DFT results

Within r2SCAN meta-GGA, SrLu2O4 (Pnma) is found to have an Eg (r2SCAN, no SOC) of 4.07 eV.
PbGaTeO₆ (No. 163) was studied in r2SCAN meta-GGA, where its reflectance dip wavelength equals 390 nm and its R_min at the reflectivity dip equals 11 %.
Fr₂LiGdCl₆ (No. 225) was studied in r2SCAN+rVV10, where its total magnetic moment per atom equals 0.7 μB per atom.
Within r2SCAN meta-GGA, Sc₃Cu₂ (No. 123) is found to have an average Bader volume of Sc of 14.9 Å³ and an average Bader volume of Cu of 23.5 Å³.